First-principles data

1. AuRuSc$_2$ (space group P4/mmm, No. 123): r2SCAN meta-GGA E$_f$ -0.80 eV per atom
2. NiPtGa (space group Pnma): r2SCAN meta-GGA E$_f$ -0.48 eV per atom
3. Na4CoAuO5 (space group Cmcm): r2SCAN+U E$_f$ -1.35 eV per atom
4. Ba2CuAu4Ge3 (space group P-4m2): r2SCAN meta-GGA E$_f$ -0.49 eV per atom
5. Mg6Rh2Ir (space group P-3m1): r2SCAN meta-GGA E$_f$ -0.34 eV per atom
6. PdNiTi$_4$ (space group P4/mmm, No. 123): r2SCAN meta-GGA E$_f$ -0.36 eV per atom
7. manganic oxide (Mn$_2$O$_3$) (space group R-3, No. 148): r2SCAN+U E$_f$ -1.99 eV per atom [measured: Mn2O3 (phase not stated): formation enthalpy = -232.7 kcal/mol]
8. AgTeSe$_2$ (space group I4mm, No. 107): r2SCAN meta-GGA E$_f$ 0.00 eV per atom
9. ZnRh$_2$YSr (space group Imm2, No. 44): r2SCAN meta-GGA E$_f$ -0.55 eV per atom
10. Li$_5$NI$_2$ (space group Immm, No. 71): r2SCAN meta-GGA E$_f$ -0.94 eV per atom
11. SrRhIrSn2 (space group P4/nmm): r2SCAN meta-GGA E$_f$ -0.59 eV per atom
12. ZnPtNiMg (space group I-4m2, No. 119): r2SCAN meta-GGA E$_f$ -0.50 eV per atom